Crystal, Space group, Case, Functional, Result
(110)-oriented intermetallic Zr₂RuPd surface, P4/mmm, 9.1 Å film, r2SCAN, surface energy 1.61 J/m2
Bi4Sb2Se3Te6, P3m1, "neutral Bi-on-Sb antisite (next to 3 Se and 3 Te), 60-atom cell, from the pure elements", rVV10, formation energy -0.33 eV